Computed values

According to HSE06 ΔSCF on r2SCAN+rVV10 geometries, a C atom (in C5H5Mg; bonded to H, 2 C and Mg; one of 5 alike) of the adsorbed product of the step O-H* + MgCp2 → O-Mg(C5H5)* + CpH on hydroxylated monoclinic HfO2 (001) facet with 7.6 μ-OH groups per nm² (coverage 0.95 per nm²) (remark: not checked against measurements; the product may have lower forms) has a C 1s core-level shift (CLS) referenced to the C atom with H, 2 C and Mg neighbors in an isolated MgCp2 molecule of -1.12 eV.